Relaxed structures from a DFT study of a Si vacancy near the interface of HfO2/SiO2 on Si0.5Ge0.5(001) strained to Si

They can include metastable forms and reference structures, such as a clean host or a free molecule. Learned potentials proposed many of the starting structures, and made any amorphous part.

A periodic cell (Ge40H4Hf33O130Si81, charge +3, net moment 1 μB), relaxed in r2SCAN:
288
Lattice="10.8885 0 0 0 10.8885 0 1.0953 -0.3708 38.3968" pbc="T T T"
O 2.839 2.762 0.075
Si 4.028 3.873 0.122
O 8.32 8.134 0.124
Si 9.467 9.279 0.098
Si 1.586 1.744 0.237
Si 1.978 7.042 0.191
Si 4.048 9.448 0.187
Si 7.22 6.963 0.313
Si 7.488 1.815 0.379
Si 9.131 3.634 0.398
Si 0.215 8.11 1.434
Si 2.84 0.096 1.49
Si 5.652 2.763 1.534
Ge 5.613 8.242 1.529
Si 8.475 0.055 1.565
Si 3.012 5.484 1.59
Ge 0.061 2.804 1.679
Si 8.32 5.405 1.683
Si 4.255 1.397 2.883
Si 9.771 6.796 2.913
Ge 1.54 9.522 2.859
Ge 7.024 9.616 2.931
Ge 6.922 4.099 3.049
Ge 1.543 4.189 2.974
Ge 4.31 6.857 2.994
Ge 9.739 1.33 3.097
Si 5.593 0.054 4.335
Si 2.905 2.733 4.32
Si 8.397 8.178 4.296
Si 8.349 2.749 4.445
Si 0.15 5.481 4.417
Si 2.918 8.237 4.369
Ge 5.619 5.493 4.499
Ge 0.255 10.844 4.459
Ge 1.572 6.834 5.743
Si 4.279 9.582 5.75
Ge 1.606 1.398 5.826
Ge 6.972 1.37 5.775
Ge 4.17 4.108 5.795
Si 9.701 4.11 5.817
Ge 7.053 6.895 5.811
Ge 9.686 9.504 5.795
Si 5.618 8.242 7.147
Si 2.96 -0.005 7.215
Si 8.351 0.023 7.196
Si 11.049 2.736 7.202
Ge 5.601 2.769 7.212
Si 2.909 5.526 7.223
Si 8.351 5.469 7.221
Ge 0.209 8.157 7.236
Ge 4.262 1.387 8.635
Si 9.695 1.365 8.579
Ge 1.562 4.123 8.564
Ge 6.839 4.268 8.643
Ge 9.694 6.809 8.642
Ge 1.726 9.402 8.638
Ge 7.004 9.529 8.583
Si 11.058 -0.076 9.961
Si 8.282 2.749 9.981
Si 2.938 2.82 10.034
Si 5.329 5.703 10.028
Si 3.238 7.865 9.951
Ge 5.673 0.02 10.073
Ge 11.09 5.442 10.09
Si 8.348 8.194 10.068
Ge 1.549 1.352 11.239
Ge 9.614 4.077 11.408
Ge 1.648 6.836 11.425
Ge 6.931 6.822 11.406
Ge 4.32 9.448 11.4
Si 9.698 9.54 11.447
Ge 7.032 1.398 11.514
Si 4.275 4.154 11.476
Si 2.921 0.051 12.666
Ge 11.047 2.634 12.734
Si 11.074 8.175 12.798
Si 8.345 -0.053 12.932
Si 5.615 2.759 12.89
Si 2.949 5.491 12.895
Si 8.28 5.46 12.858
Ge 5.702 8.2 12.989
Ge 1.525 4.061 14.059
Ge 1.618 9.581 14.052
Si 4.242 1.305 14.153
Si 9.704 6.816 14.16
Ge 9.754 1.28 14.264
Ge 6.952 4.109 14.34
Ge 4.204 6.895 14.393
Ge 7.053 9.549 14.527
Si 2.634 2.499 15.414
Si 10.887 5.223 15.405
Si 0.543 0.164 15.567
Si 8.695 2.956 15.553
Si 3.27 8.799 15.589
Si 5.067 10.473 15.562
Si 5.837 5.777 15.708
Si 8.289 7.828 15.81
O 1.572 1.369 15.919
O 9.792 4.108 15.95
O 7.074 6.774 16.045
H 0.764 5.883 16.478
O 3.099 3.297 16.73
H 5.311 0.089 16.941
O 8.173 2.166 16.857
O 11.208 10.228 16.942
O 2.499 8.676 17.032
O 5.104 5.456 17.1
O 8.978 8.047 17.262
Si 1.297 9.348 17.939
O 6.509 3.591 18.153
Si 2.612 3.354 18.297
O 10.053 5.873 18.304
Si 7.861 2.72 18.372
O 1.089 3.959 18.359
Si 5.332 4.651 18.495
Si 9.818 7.456 18.557
O 11.258 8.195 18.564
O 9.258 3.442 18.801
O 2.696 1.858 18.862
O 3.846 4.183 18.965
Si 10.533 4.465 18.994
O 1.98 10.248 19.069
O 7.396 1.528 19.316
O 5.972 5.57 19.642
Si 2.1 0.765 19.894
O 9.013 7.719 19.946
O 0.605 1.302 20.23
O 6.691 10.068 20.303
O 10.77 4.723 20.546
Si 7.549 0.542 20.592
O 9.159 0.292 20.692
O 2.986 0.594 21.212
Si 6.428 5.191 21.164
Si 10.402 1.046 21.379
O 7.874 4.523 21.377
Si 9.227 7.997 21.551
Hf 6.026 8.815 21.666
O 5.323 4.153 21.771
O 6.433 6.671 21.839
O 10.42 8.951 21.847
O 7.128 1.193 21.993
O 3.293 5.754 21.982
O 10.046 2.428 22.219
Hf 9.749 4.47 22.176
O 4.174 8.23 22.174
O 9.35 6.586 22.395
O 7.903 8.592 22.381
O 2.891 3.14 22.498
Si 3.925 4.366 22.528
O 1.58 7.691 22.462
O 11.027 0.273 22.657
Si 3.046 7.185 22.683
O 5.403 10.296 22.911
Hf 3.192 1.039 23.143
Hf 0.718 9.228 23.43
O 11.329 4.823 23.464
O 2.602 9.955 23.605
Hf 7.619 6.659 23.672
Hf 6.61 0.852 23.885
O 4.943 1.975 23.924
O 1.608 1.811 24.046
O 6.506 5.025 24.137
O 3.87 4.609 24.18
Hf 10.457 1.535 24.288
O 8.434 1.991 24.334
O 8.895 4.87 24.263
O 5.91 7.636 24.349
O 3.381 7.217 24.359
Hf 1.875 3.828 24.495
Hf 4.457 9.202 24.458
O 11.495 7.826 24.97
Hf 10.465 6.032 25.063
O 8.774 7.463 25.115
O 10.664 10.597 25.054
O 6.241 10.15 25.225
Hf 7.533 3.615 25.334
Hf 5.07 5.936 25.301
O 3.738 0.345 25.368
O 11.025 3.083 25.575
O 1.414 5.481 25.79
O 6.614 1.675 25.886
Hf 4.575 2.214 26.056
O 2.742 3.01 26.218
O 5.619 4.022 26.247
Hf 2.183 7.321 26.325
O 3.742 8.778 26.353
O 6.732 6.276 26.637
O 3.791 6.033 26.827
O 8.628 9.771 26.846
O 9.818 5.99 26.933
Hf 6.844 -0.25 27.089
Hf 8.326 7.591 27.108
Hf 10.546 10.423 27.104
O 1.477 0.78 27.171
O 8.024 3.758 27.229
O 1.302 9.12 27.184
Hf 3.041 10.48 27.219
O 9.948 1.457 27.345
Hf 0.959 2.719 27.468
O 4.712 0.887 27.676
O 6.53 8.802 27.88
Hf 6.533 4.917 28.205
O 9.999 7.941 28.344
O 1.959 6.897 28.387
O 7.292 1.125 28.522
O 10.414 3.909 28.53
O 2.266 3.786 28.64
Hf 8.899 2.493 28.69
O 4.928 3.654 28.759
Hf 3.398 5.472 28.799
O 8.047 6.168 28.869
Hf 9.979 5.852 29.063
O 5.246 6.378 29.168
O 2.791 9.712 29.176
O 10.643 10.333 29.194
Hf 0.859 8.512 29.286
Hf 5.621 1.877 29.512
O 0.948 1.863 29.675
O 7.316 3.465 29.723
Hf 5.799 8.314 29.703
O 5.426 10.46 29.968
O 3.759 1.497 30.231
O 11.086 6.941 30.445
Hf 2.384 2.961 30.51
O 9.293 1.876 30.599
O 2.931 5.117 30.699
O 7.413 8.197 30.693
Hf 3.626 10.348 30.822
Hf 10.92 0.488 30.896
O 9.553 4.659 31.066
O 4.428 8.454 31.211
O 0.956 9.362 31.203
O 5.881 2.49 31.562
Hf 7.951 3.234 31.697
O 1.973 0.856 31.93
O 1.084 3.691 31.968
Si 10.603 4.501 32.269
Si 7.734 8.409 32.258
O 3.527 3.382 32.391
O 7.106 4.919 32.408
Hf 11.182 7.862 32.427
O 9.908 0.087 32.602
O 2.414 7.214 32.587
O 9.193 7.854 32.554
O 7.476 9.958 32.632
Hf 2.534 5.186 32.749
Si 4.855 2.6 32.822
O 11.254 5.811 32.945
O 7.837 1.718 32.982
O 3.254 9.839 33.025
O 6.524 7.591 33.08
Si 8.433 0.247 33.227
Hf 4.087 7.953 33.249
Si 2.78 0.473 33.304
O 4.285 1.135 33.254
O 4.748 5.94 33.266
O 9.8 3.575 33.383
Si 6.396 5.939 33.398
O 5.459 3.33 34.165
O 11.245 8.704 34.252
O 1.954 0.773 34.635
O 2.448 5.185 34.737
O 7.207 5.842 34.83
O 8.289 0.057 34.865
Si 10.009 3.431 35.023
O 3.454 7.615 35.148
O 11.527 2.881 35.416
O 8.825 2.512 35.613
O 9.674 4.907 35.591
O 9.295 7.464 35.604
Si 1.976 1.957 35.732
O 3.508 2.542 35.698
Si 5.131 2.8 35.668
Si 2.473 6.449 35.723
Si 10.8 8.124 35.662
Si 7.83 1.246 35.841
Si 8.522 6.05 35.752
O 6.218 1.584 35.857
O 11.869 6.99 36.105
O 5.454 3.803 36.944
O 10.832 9.22 36.927
O 1.878 1.259 37.217
O 2.909 5.865 37.21
O 7.919 5.958 37.283
H 5.734 9.625 37.34
O 8.142 0.769 37.368
H 10.747 3.726 37.498
O 4.034 7.936 38.238

A periodic cell (Ge40H4Hf33O130Si81, charge +2), relaxed in r2SCAN:
288
Lattice="10.8885 0 0 0 10.8885 0 1.0953 -0.3708 38.3968" pbc="T T T"
O 2.812 2.733 0.068
O 8.278 8.11 0.125
Si 9.431 9.253 0.137
Si 4 3.847 0.161
Si 1.947 7.035 0.226
Si 1.552 1.728 0.268
Si 4.005 9.439 0.257
Si 7.435 1.797 0.436
Si 7.185 6.941 0.364
Si 9.033 3.635 0.488
Si 0.169 8.072 1.443
Si 2.793 0.09 1.539
Si 8.439 0.029 1.571
Si 5.596 2.737 1.572
Si 2.992 5.474 1.588
Ge 5.569 8.201 1.556
Ge 10.909 2.803 1.67
Si 8.213 5.396 1.797
Si 4.216 1.388 2.949
Ge 1.484 9.487 2.883
Ge 6.984 9.59 2.942
Ge 1.515 4.178 2.974
Ge 4.264 6.826 3.046
Si 9.742 6.778 2.965
Ge 9.701 1.323 3.094
Ge 6.781 4.078 3.169
Si 8.34 8.139 4.308
Si 5.559 0.016 4.351
Si 2.855 2.749 4.353
Si 8.312 2.737 4.436
Si 2.889 8.209 4.391
Ge 0.198 10.817 4.434
Si 0.185 5.479 4.451
Ge 5.422 5.455 4.664
Ge 1.571 1.352 5.783
Ge 6.939 1.355 5.758
Si 9.71 4.084 5.782
Ge 1.645 6.781 5.824
Ge 7.016 6.834 5.825
Si 4.257 9.547 5.774
Ge 9.654 9.472 5.771
Ge 3.827 4.153 6.078
Si 2.946 0.011 7.191
Si 8.358 0.027 7.19
Si 11.076 2.728 7.154
Ge 5.558 2.769 7.197
Si 8.386 5.436 7.2
Ge 0.215 8.132 7.224
Si 5.608 8.201 7.186
Ge 1.851 4.088 8.262
Ge 4.308 1.331 8.63
Si 9.708 1.386 8.558
Ge 6.986 4.112 8.596
Ge 9.726 6.773 8.625
Si 4.282 6.886 8.595
Ge 7.057 9.512 8.584
Ge 1.56 9.571 8.596
Ge 0.388 5.398 9.878
Ge 5.729 0.004 10.042
Si 11.006 -0.002 9.951
Si 8.36 2.708 9.962
Si 3.016 2.808 9.952
Si 5.587 5.474 9.973
Si 2.927 8.189 9.968
Si 8.396 8.172 10.038
Ge 1.568 1.394 11.179
Ge 9.736 4.079 11.304
Si 4.328 4.123 11.433
Ge 1.618 6.83 11.395
Ge 7.005 6.809 11.393
Ge 4.346 9.502 11.388
Si 9.711 9.541 11.43
Ge 7.072 1.395 11.495
Si 2.945 0.104 12.62
Ge 11.094 2.645 12.691
Si 3.004 5.512 12.811
Si 8.385 5.457 12.779
Si 11.079 8.168 12.776
Si 8.364 -0.057 12.903
Si 5.659 2.757 12.865
Ge 5.695 8.171 12.921
Ge 1.576 4.088 14.005
Ge 1.645 9.602 13.984
Si 4.272 1.323 14.128
Ge 9.774 1.294 14.22
Si 9.73 6.822 14.159
Ge 7.021 4.12 14.285
Ge 4.226 6.876 14.368
Ge 7.066 9.533 14.477
Si 2.656 2.517 15.368
Si 10.93 5.225 15.361
Si 0.568 0.176 15.493
Si 8.733 2.965 15.505
Si 3.283 8.801 15.518
Si 5.082 10.459 15.501
Si 5.872 5.764 15.647
Si 8.293 7.833 15.772
O 1.589 1.386 15.864
O 9.846 4.101 15.923
O 7.077 6.787 16.033
H 0.806 5.87 16.446
O 3.098 3.299 16.706
O 8.2 2.186 16.82
H 5.329 0.053 16.887
O 11.224 10.252 16.883
O 5.151 5.41 17.046
O 2.509 8.692 16.97
O 8.978 8.059 17.236
Si 1.31 9.368 17.873
O 6.512 3.55 18.172
Si 7.888 2.71 18.338
Si 2.62 3.365 18.269
O 10.072 5.893 18.291
O 1.1 3.973 18.352
Si 5.351 4.639 18.457
Si 9.83 7.479 18.52
O 11.268 8.225 18.52
O 9.266 3.458 18.784
O 2.699 1.878 18.861
O 3.857 4.196 18.933
Si 10.541 4.479 18.971
O 1.995 10.261 19.017
O 7.462 1.498 19.282
O 5.983 5.561 19.614
Si 2.099 0.764 19.862
O 9.04 7.738 19.928
O 0.597 1.282 20.209
O 6.689 10.07 20.298
O 10.767 4.725 20.531
Si 7.556 0.541 20.58
O 9.158 0.266 20.733
Si 6.426 5.186 21.139
O 2.973 0.589 21.194
Si 10.413 1.036 21.376
O 7.871 4.521 21.377
Si 9.232 7.995 21.535
Hf 6.025 8.809 21.651
O 5.318 4.155 21.757
O 6.425 6.664 21.823
O 10.416 8.95 21.869
O 7.11 1.208 21.969
O 3.289 5.755 21.981
O 10.057 2.422 22.212
Hf 9.752 4.468 22.159
O 4.174 8.23 22.179
O 9.349 6.581 22.378
O 7.899 8.582 22.363
O 2.888 3.14 22.489
Si 3.924 4.365 22.519
O 1.58 7.69 22.468
O 11.056 0.277 22.655
Si 3.046 7.184 22.686
O 5.413 10.287 22.903
Hf 3.183 1.037 23.122
Hf 0.721 9.228 23.437
O 11.326 4.818 23.462
O 2.609 9.955 23.602
Hf 7.617 6.649 23.655
Hf 6.608 0.855 23.866
O 4.934 1.964 23.912
O 1.615 1.814 24.049
O 6.504 5.02 24.138
O 3.871 4.604 24.174
Hf 10.461 1.539 24.282
O 8.436 1.988 24.325
O 8.893 4.868 24.257
O 5.912 7.629 24.346
O 3.381 7.214 24.362
Hf 1.876 3.83 24.496
Hf 4.462 9.201 24.455
O 11.492 7.826 24.976
Hf 10.461 6.03 25.061
O 8.764 7.454 25.108
O 10.664 10.603 25.055
O 6.244 10.153 25.218
Hf 7.532 3.612 25.335
Hf 5.07 5.933 25.303
O 3.737 0.341 25.375
O 11.024 3.078 25.577
O 1.41 5.48 25.79
O 6.611 1.677 25.872
Hf 4.571 2.206 26.05
O 2.742 3.011 26.22
O 5.616 4.019 26.247
Hf 2.182 7.319 26.332
O 3.741 8.776 26.353
O 6.725 6.277 26.643
O 3.788 6.028 26.829
O 8.63 9.768 26.843
O 9.814 5.991 26.932
Hf 6.847 -0.248 27.084
Hf 8.325 7.588 27.106
Hf 10.547 10.424 27.109
O 1.479 0.779 27.175
O 8.019 3.757 27.231
O 1.303 9.12 27.191
Hf 3.042 10.477 27.226
O 9.947 1.457 27.355
Hf 0.958 2.718 27.475
O 4.713 0.89 27.677
O 6.528 8.812 27.886
Hf 6.53 4.917 28.21
O 9.996 7.938 28.347
O 1.959 6.898 28.392
O 7.287 1.13 28.518
O 10.41 3.912 28.533
O 2.262 3.785 28.643
Hf 8.896 2.494 28.702
O 4.926 3.66 28.767
Hf 3.397 5.47 28.809
O 8.044 6.17 28.872
Hf 9.975 5.854 29.072
O 5.243 6.384 29.172
O 2.789 9.714 29.188
O 10.64 10.331 29.197
Hf 0.854 8.511 29.299
Hf 5.617 1.878 29.523
O 0.939 1.864 29.679
O 7.313 3.465 29.731
Hf 5.792 8.321 29.712
O 5.426 10.473 29.98
O 3.751 1.502 30.229
O 11.082 6.938 30.448
Hf 2.375 2.963 30.52
O 9.287 1.872 30.604
O 2.924 5.114 30.703
O 7.4 8.197 30.707
Hf 3.624 10.355 30.836
Hf 10.912 0.486 30.906
O 9.547 4.655 31.076
O 4.426 8.463 31.22
O 0.937 9.359 31.213
O 5.87 2.497 31.573
Hf 7.942 3.234 31.715
O 1.963 0.856 31.93
O 1.076 3.689 31.976
Si 10.594 4.496 32.284
Si 7.725 8.401 32.274
O 3.518 3.381 32.396
O 7.1 4.914 32.436
Hf 11.174 7.862 32.452
O 9.899 0.087 32.611
O 2.406 7.213 32.589
O 9.185 7.84 32.553
O 7.474 9.948 32.653
Si 4.845 2.6 32.839
Hf 2.527 5.184 32.767
O 7.826 1.708 32.978
O 11.247 5.809 32.952
O 3.234 9.838 33.03
O 6.518 7.584 33.097
Si 8.426 0.243 33.248
O 4.271 1.128 33.245
Si 2.763 0.474 33.313
O 4.738 5.939 33.276
Hf 4.074 7.951 33.268
O 9.794 3.566 33.394
Si 6.387 5.933 33.428
O 5.436 3.324 34.185
O 11.211 8.695 34.273
O 1.93 0.776 34.635
O 2.441 5.186 34.745
O 8.282 0.063 34.883
O 7.182 5.837 34.864
Si 9.991 3.424 35.044
O 3.432 7.613 35.15
O 11.504 2.871 35.447
O 8.792 2.515 35.611
O 9.659 4.907 35.589
O 9.265 7.454 35.621
O 3.485 2.532 35.7
Si 5.11 2.788 35.695
Si 2.458 6.446 35.746
Si 10.771 8.114 35.693
O 6.194 1.564 35.848
Si 1.956 1.942 35.759
Si 8.501 6.036 35.793
Si 7.808 1.245 35.867
O 11.845 6.973 36.1
O 5.439 3.774 36.973
O 10.809 9.196 36.958
O 1.863 1.227 37.228
O 2.898 5.872 37.223
O 7.918 5.916 37.323
O 8.11 0.789 37.394
H 5.719 9.622 37.424
H 10.562 3.796 37.579
O 3.972 7.957 38.26

A periodic cell (Ge40H4Hf33O130Si81), relaxed in r2SCAN:
288
Lattice="10.8885 0 0 0 10.8885 0 1.0953 -0.3708 38.3968" pbc="T T T"
O 2.81 2.719 0.024
O 8.283 8.098 0.081
Si 3.995 3.835 0.184
Si 9.434 9.243 0.16
Si 1.554 1.715 0.288
Si 1.951 7.032 0.255
Si 4.005 9.431 0.279
Si 7.187 6.94 0.381
Si 7.431 1.788 0.466
Si 9.034 3.619 0.508
Si 0.169 8.058 1.457
Si 8.439 0.016 1.583
Si 2.791 0.079 1.554
Si 5.588 2.727 1.587
Si 2.995 5.466 1.603
Ge 5.57 8.196 1.566
Ge 10.919 2.791 1.681
Si 8.217 5.391 1.796
Ge 1.492 9.463 2.907
Si 4.201 1.392 2.978
Ge 1.515 4.171 2.998
Si 9.742 6.765 2.984
Ge 6.988 9.58 2.963
Ge 9.704 1.31 3.109
Ge 4.289 6.808 3.069
Ge 6.784 4.074 3.173
Si 8.341 8.127 4.322
Si 5.551 0.011 4.361
Si 8.311 2.731 4.438
Si 2.864 2.767 4.399
Si 2.901 8.184 4.412
Ge 0.208 10.799 4.438
Si 0.187 5.473 4.47
Ge 5.436 5.436 4.682
Ge 1.56 1.347 5.793
Ge 6.927 1.362 5.765
Si 9.704 4.067 5.795
Ge 7.012 6.842 5.843
Si 4.27 9.532 5.793
Ge 9.661 9.461 5.783
Ge 1.664 6.743 5.865
Ge 3.808 4.219 6.132
Si 2.946 0.005 7.188
Si 8.345 0.019 7.195
Si 11.035 2.68 7.167
Ge 5.547 2.784 7.21
Si 8.385 5.433 7.189
Ge 0.229 8.126 7.244
Si 5.611 8.192 7.221
Ge 1.767 4.098 8.204
Si 4.201 6.769 8.405
Ge 4.288 1.345 8.635
Si 9.688 1.353 8.564
Ge 6.984 4.121 8.602
Ge 9.713 6.778 8.629
Ge 7.046 9.521 8.579
Ge 1.588 9.554 8.617
Si 2.957 2.833 9.912
Ge 0.379 5.408 9.859
Si 5.555 5.509 9.909
Si 3.022 8.146 9.909
Ge 5.725 0.011 10.035
Si 11.013 -0.013 9.953
Si 8.357 2.71 9.952
Si 8.384 8.18 10.029
Ge 1.563 1.398 11.187
Ge 9.729 4.092 11.289
Ge 1.644 6.848 11.35
Ge 6.97 6.797 11.349
Si 4.314 4.136 11.379
Ge 4.327 9.515 11.384
Si 9.709 9.538 11.425
Ge 7.065 1.405 11.485
Si 2.952 0.109 12.601
Ge 11.07 2.657 12.667
Si 8.37 5.472 12.734
Si 11.096 8.172 12.748
Si 5.639 2.771 12.829
Si 2.998 5.513 12.782
Si 8.363 -0.047 12.894
Ge 5.698 8.171 12.887
Ge 1.575 4.083 13.988
Ge 1.645 9.61 13.983
Si 4.27 1.335 14.117
Si 9.724 6.825 14.121
Ge 9.771 1.3 14.222
Ge 7.016 4.135 14.243
Ge 4.231 6.877 14.349
Ge 7.057 9.53 14.453
Si 2.66 2.514 15.343
Si 10.918 5.226 15.32
Si 0.569 0.186 15.472
Si 8.722 2.986 15.464
Si 3.291 8.801 15.493
Si 5.077 10.456 15.479
Si 5.882 5.769 15.612
Si 8.29 7.838 15.737
O 1.6 1.385 15.881
O 9.835 4.114 15.925
O 7.086 6.783 16.044
H 0.771 5.879 16.421
O 3.106 3.296 16.699
O 8.173 2.23 16.803
H 5.309 0.052 16.871
O 11.224 10.271 16.885
O 5.183 5.389 17.032
O 2.519 8.698 16.968
O 8.976 8.061 17.223
Si 1.315 9.376 17.843
Si 2.626 3.372 18.244
Si 7.894 2.713 18.322
O 6.503 3.536 18.267
O 10.072 5.904 18.313
O 1.104 3.975 18.357
Si 5.346 4.646 18.447
Si 9.834 7.496 18.493
O 11.27 8.242 18.52
O 9.269 3.459 18.797
O 2.705 1.895 18.876
O 3.849 4.213 18.93
Si 10.544 4.482 18.952
O 1.991 10.261 19.017
O 7.517 1.473 19.262
O 5.959 5.585 19.618
Si 2.096 0.766 19.841
O 9.051 7.753 19.925
O 0.594 1.284 20.209
O 6.697 10.071 20.301
O 10.769 4.714 20.528
Si 7.567 0.544 20.571
O 9.16 0.249 20.78
Si 6.416 5.187 21.125
O 2.962 0.593 21.19
Si 10.424 1.034 21.379
O 7.863 4.53 21.386
Si 9.233 7.993 21.526
Hf 6.03 8.8 21.631
O 5.316 4.153 21.76
O 6.413 6.658 21.833
O 10.403 8.951 21.904
O 7.098 1.221 21.954
O 3.288 5.759 21.987
Hf 9.754 4.468 22.138
O 10.062 2.418 22.223
O 4.179 8.233 22.205
O 9.351 6.579 22.376
O 7.893 8.57 22.358
O 2.879 3.147 22.492
Si 3.921 4.366 22.517
O 1.582 7.694 22.477
O 11.085 0.283 22.658
Si 3.047 7.186 22.695
O 5.431 10.275 22.896
Hf 3.171 1.038 23.106
Hf 0.724 9.233 23.445
O 11.322 4.816 23.465
Hf 7.617 6.637 23.646
O 2.617 9.958 23.607
Hf 6.608 0.857 23.848
O 4.927 1.955 23.901
O 1.619 1.818 24.059
O 6.502 5.012 24.144
O 3.872 4.601 24.175
Hf 10.465 1.543 24.278
O 8.437 1.985 24.324
O 8.891 4.868 24.265
O 3.38 7.209 24.37
O 5.915 7.619 24.36
Hf 4.471 9.197 24.448
Hf 1.876 3.832 24.497
O 11.492 7.829 24.984
Hf 10.459 6.032 25.057
O 8.76 7.452 25.106
O 10.664 10.606 25.056
O 6.248 10.155 25.213
Hf 7.534 3.61 25.336
Hf 5.071 5.928 25.308
O 3.742 0.338 25.384
O 11.025 3.076 25.582
O 1.409 5.481 25.79
O 6.608 1.677 25.862
Hf 4.569 2.199 26.042
O 2.744 3.013 26.223
O 5.617 4.014 26.254
Hf 2.185 7.319 26.335
O 3.744 8.775 26.352
O 6.726 6.277 26.65
O 3.788 6.025 26.832
O 8.633 9.768 26.843
O 9.815 5.995 26.931
Hf 6.85 -0.242 27.077
Hf 8.327 7.586 27.104
Hf 10.552 10.423 27.113
O 1.483 0.777 27.175
O 8.022 3.757 27.232
O 1.308 9.12 27.195
Hf 3.048 10.475 27.23
O 9.95 1.454 27.361
Hf 0.963 2.716 27.48
O 4.718 0.893 27.677
O 6.523 8.823 27.885
Hf 6.534 4.916 28.215
O 9.999 7.941 28.346
O 1.969 6.903 28.395
O 7.29 1.136 28.513
O 10.414 3.914 28.529
O 2.265 3.789 28.644
Hf 8.901 2.495 28.707
O 4.93 3.67 28.779
Hf 3.404 5.471 28.818
O 8.048 6.172 28.873
Hf 9.979 5.855 29.078
O 5.249 6.391 29.173
O 2.795 9.721 29.196
O 10.644 10.332 29.198
Hf 0.856 8.51 29.306
Hf 5.621 1.881 29.531
O 0.943 1.866 29.675
O 7.32 3.468 29.733
Hf 5.791 8.33 29.715
O 5.435 10.488 29.99
O 3.751 1.509 30.221
O 11.089 6.935 30.443
Hf 2.376 2.969 30.525
O 9.296 1.875 30.601
O 2.927 5.113 30.705
O 7.4 8.201 30.704
Hf 3.631 10.365 30.847
Hf 10.917 0.487 30.912
O 9.554 4.66 31.07
O 4.429 8.471 31.217
O 0.931 9.358 31.217
O 5.868 2.507 31.572
Hf 7.946 3.239 31.726
O 1.965 0.855 31.925
O 1.076 3.688 31.977
Si 10.595 4.497 32.287
Si 7.729 8.397 32.274
O 3.518 3.38 32.395
O 7.099 4.919 32.428
O 9.189 7.833 32.535
Hf 11.18 7.865 32.475
O 9.9 0.09 32.608
O 2.411 7.212 32.586
O 7.483 9.944 32.651
Si 4.846 2.601 32.847
Hf 2.53 5.183 32.784
O 7.823 1.699 32.957
O 11.251 5.809 32.95
O 3.227 9.836 33.024
O 6.52 7.583 33.093
O 4.273 1.117 33.215
Si 8.428 0.242 33.256
Si 2.761 0.474 33.316
O 4.741 5.941 33.271
Hf 4.072 7.95 33.284
O 9.784 3.569 33.385
Si 6.39 5.932 33.435
O 5.437 3.32 34.188
O 11.198 8.704 34.275
O 1.926 0.775 34.629
O 2.454 5.192 34.746
O 8.279 0.067 34.883
O 7.185 5.836 34.859
Si 9.988 3.423 35.05
O 3.429 7.612 35.142
O 11.505 2.866 35.423
O 8.78 2.514 35.583
O 9.656 4.91 35.573
O 9.262 7.454 35.597
O 3.482 2.527 35.666
Si 5.109 2.786 35.713
Si 10.763 8.119 35.708
O 6.19 1.554 35.83
Si 1.955 1.935 35.773
Si 8.499 6.039 35.809
Si 2.458 6.445 35.768
Si 7.805 1.242 35.886
O 11.837 6.963 36.064
O 5.439 3.768 36.977
O 10.818 9.189 36.964
O 1.867 1.217 37.224
O 2.894 5.879 37.23
O 7.914 5.918 37.322
O 8.117 0.797 37.398
H 5.71 9.615 37.438
H 10.541 3.735 37.572
O 3.973 7.95 38.249
